First-principles data

With rev-vdW-DF2, we obtain for IrCp adsorbed on Ir(100) (remark: this method missed its lab check) an E_f [reference phases: Ir(s), CH4(g), H2(g)] of 3.89 eV.
Calculations on O interstitial defect in a low-density amorphous InGaZnO4 network (5.53 g cm⁻³) (at a site where it rests at charge 0 as a peroxide ion, with O bonded to Zn at 2.00 Å, Ga at 2.05 Å, In at 2.38 Å, and O bonded to Zn at 1.97 Å, Zn at 2.11 Å, Fermi level at the conduction band minimum, against ½O2) with hybrid DFT (HSE06) (remark: a learned potential made the glass; not checked against measurements, and a related check on crystals missed; a single hole may be bound too weakly; one site in one model; includes a lasting rearrangement of the glass) yield an energy required to form the defect in charge state -1 of -0.07 eV.
With rev-vdW-DF2, we obtain for surface-bound CH3NC(CH3)N on aluminum-terminated NiAl(100) (remark: this method missed its lab check) an E_form (ref. CH4(g), NH3(g), H2(g)) of 0.92 eV.
With optB88-vdW//rev-vdW-DF2, we obtain for atomic Al adsorbed on Al/Ir-terminated IrAl(110) precovered with 7.8 Cl per nm² (1.02 nm² cell) (remark: the same calculation in rev-vdW-DF2 missed its lab check on clean surfaces; the surface itself rearranges; the layer rearranges into a higher form than its reference, and a lower one may exist; an adsorbed state may be short-lived) a formation energy relative to Al(s) of 0.74 eV and a change in adsorbate binding energy from the clean surface (positive = weakened, negative = strengthened) of 1.66 eV.
Calculations on atomic N on Cp-precovered Rh(111) (1.9 Cp/nm²) (1.57 nm² cell) with optB88-vdW//rev-vdW-DF2 (remark: the same calculation in rev-vdW-DF2 missed its lab check on clean surfaces) yield a formation energy ΔE_f with respect to gaseous NH3 and H2 of 0.36 eV.
Calculations on TaI2 on Al-terminated Al3Ta(110) with 17.2 preadsorbed Al atoms per nm² (1.4 nm² cell) with r²SCAN+rVV10//rev-vdW-DF2 (remark: the same calculation in rev-vdW-DF2 missed its lab check on clean surfaces; the surface itself rearranges; an adsorbed state may be short-lived) yield an E_f [reference phases: Ta(s), HI(g), H2(g)] of -2.15 eV and a change in adsorbate binding energy from the clean surface (positive = weakened, negative = strengthened) of 0.44 eV.
Calculations on N substituting for O near the a-SiO2/a-InGaZnO4 interface (3.0 Å into the amorphous InGaZnO4 from interface 1, at a site bonded to 1 Ga + 1 In + 2 Zn, Fermi level at the VBM of amorphous InGaZnO4, against N2 molecules and O2 molecules) with DFT (r2SCAN) (remark: one site in one model; not converged with the cell's size; not checked against measurements) yield a formation energy of the 0 charge state of 4.75 eV.
With RPBE//rev-vdW-DF2, we obtain for Zr(N(CH3)2)3Cp adsorbed on Al-terminated D023-ZrAl3(110) (remark: the same calculation in rev-vdW-DF2 missed its lab check) a ΔE_f (reference: Zr(N(CH3)2)3Cp gas) of 0.44 eV and a ΔE_form (ref. Zr(s), CH4(g), NH3(g), H2(g)) of 11.85 eV.
With HISS, we obtain for a near-interface V_O at the 4H-SiC(1-100)/SiO2 interface (1.3 Å into the amorphous SiO2 from interface 1, at a site bonded to 2 Si, Fermi level at the VBM of 4H-SiC, against O2 molecules) (remark: one site in one model; not converged with the cell's size; not checked against measurements) a formation energy of the +1 charge state of 6.09 eV.
With rev-vdW-DF2, we obtain for NH2NH adsorbed on Ru(0001) already carrying 11.8 F adatoms per square nanometre (1.02 nm² cell) (remark: this method missed its lab check on clean surfaces) a formation energy ΔE_f with respect to gaseous NH3 and H2 of -0.08 eV and a change in adsorbate binding energy from the clean surface (positive = weakened, negative = strengthened) of -0.12 eV.
Calculations on Ru/Si-terminated CsCl-type RuSi(110) precovered with 12.3 O per nm², with SiH3 adsorbed (0.97 nm² cell) with r²SCAN+rVV10//rev-vdW-DF2 (remark: the same calculation in rev-vdW-DF2 missed its lab check on clean surfaces; the surface itself rearranges; the layer rearranges into a lower form than its reference; the search may have missed a lower arrangement of the layer; may include a further rebuilding of the surface) yield a formation energy ΔE_f with respect to gaseous SiH4 and H2 of -0.27 eV and a change in adsorbate binding energy from the clean surface (positive = weakened, negative = strengthened) of 1.19 eV.
With HISS, we obtain for Hf on Si's site near the interface of monoclinic HfO2(001) on amorphous SiO2 (0.9 Å into the amorphous SiO2 from interface 2, at a site bonded to 4 O, Fermi level at the VBM of monoclinic HfO2, against hcp Hf and Si) (remark: one site in one model; a hybrid's energy for a metal is a doubtful reference; not checked against measurements) a formation energy of the 0 charge state of -1.52 eV, a formation energy of the -1 charge state of 4.74 eV and a formation energy of the -2 charge state of 11.78 eV.